Calculations on Ta2NbVSe16 (I422) with r2SCAN (remark: doubtful: it includes the strain energy of another functional's geometry) yield a ΔE_mix vs. P422 TaNbSe8 and P422 TaVSe8 of -11.31 meV/atom.